Calculated properties

According to r²SCAN, Mg₃Ga₆Al (space group Immm) has a n(Ga 4s) per atom summed over filled states of 1.2, a mean energy of the filled gallium 4s states measured from the Fermi level of -6.03 eV, a n(Ga 4p) per atom summed over filled states of 2.4, a mean energy of the filled gallium 4p states measured from the Fermi level of -3.76 eV, a n(Al 3p) per atom summed over filled states of 2.2 and a mean energy of the filled aluminum 3p states measured from the Fermi level of -3.77 eV.
According to r²SCAN, W₃Ni₂Ir₂ (space group Cmmm) has a n(W 5d) per atom summed over filled states of 5.0, a mean energy of the filled tungsten 5d states measured from the Fermi level of -3.09 eV, a n(Ni 3d) per atom summed over filled states of 8.8, a mean energy of the filled nickel 3d states measured from the Fermi level of -2.24 eV, a n(Ir 5d) per atom summed over filled states of 7.8 and a mean energy of the filled iridium 5d states measured from the Fermi level of -3.61 eV.
At the r²SCAN+rVV10 level, Zn3AsIBr2 (space group Pm) shows a n(I 5p) per atom summed over filled states of 5.5, a DOS-weighted average of E − E_VBM over occupied I 5p states of -2.91 eV, a n(Br 4p) per atom summed over filled states of 5.6 and a DOS-weighted average of E − E_VBM over occupied Br 4p states of -3.41 eV.
According to r²SCAN, Pd₃Ag₄Au (space group Immm) has a n(Pd 4d) per atom summed over filled states of 9.5, a mean energy of the filled palladium 4d states measured from the Fermi level of -2.09 eV, a n(Ag 4d) per atom summed over filled states of 9.9, a mean energy of the filled silver 4d states measured from the Fermi level of -4.47 eV, a n(Au 5d) per atom summed over filled states of 9.8 and a mean energy of the filled gold 5d states measured from the Fermi level of -4.10 eV.
According to r²SCAN, SrMgAu (space group Pnma) has a n(Au 5d) per atom summed over filled states of 9.8 and a mean energy of the filled gold 5d states measured from the Fermi level of -4.81 eV.
According to r²SCAN, La2Ni2InAl (space group Cm) has a n(La 5d) per atom summed over filled states of 2.3, a mean energy of the filled lanthanum 5d states measured from the Fermi level of -2.35 eV, a n(La 4f) per atom summed over filled states of 0.2, a mean energy of the filled lanthanum 4f states measured from the Fermi level of -1.67 eV, a n(Ni 3d) per atom summed over filled states of 8.9 and a mean energy of the filled nickel 3d states measured from the Fermi level of -2.11 eV.
According to r²SCAN, MgMnRh₂ (space group P4/mmm) has a n(Mn 3d) per atom summed over filled states of 5.5, a mean energy of the filled manganese 3d states measured from the Fermi level of -2.78 eV, a n(Rh 4d) per atom summed over filled states of 8.6 and a mean energy of the filled rhodium 4d states measured from the Fermi level of -2.29 eV.
According to r²SCAN+rVV10, BaAu₂InS₄ (space group I222) has a n(Ba 5p) per atom summed over filled states of 6.0, a mean energy of the filled barium 5p states measured from the Fermi level of -12.26 eV, a n(Au 5d) per atom summed over filled states of 9.5, a mean energy of the filled gold 5d states measured from the Fermi level of -3.63 eV, a n(In 5s) per atom summed over filled states of 1.0 and a mean energy of the filled indium 5s states measured from the Fermi level of -6.74 eV.
At the r²SCAN level, Eu₂TeF₂ (space group I4/mmm) shows a n(Te 5p) per atom summed over filled states of 4.6, a DOS-weighted average of E − E_VBM over occupied Te 5p states of -3.23 eV, a n(F 2p) per atom summed over filled states of 5.5 and a DOS-weighted average of E − E_VBM over occupied F 2p states of -7.62 eV.
At the r²SCAN level, K₄BaU₃O₁₂ (space group Im-3m) shows a n(U 5f) per atom summed over filled states of 2.5, a DOS-weighted average of E − E_VBM over occupied U 5f states of -1.83 eV, a n(O 2p) per atom summed over filled states of 4.7 and a DOS-weighted average of E − E_VBM over occupied O 2p states of -2.04 eV.
According to r²SCAN, Ag₇Se (space group Fm-3m) has a n(Ag 4d) per atom summed over filled states of 9.9, a mean energy of the filled silver 4d states measured from the Fermi level of -4.73 eV, a n(Se 4p) per atom summed over filled states of 4.6 and a mean energy of the filled selenium 4p states measured from the Fermi level of -4.12 eV.
According to r²SCAN+U, Cs2Pu3O6 (space group C2/m) has a n(O 2p) per atom summed over filled states of 4.8 and a DOS-weighted average of E − E_VBM over occupied O 2p states of -3.89 eV.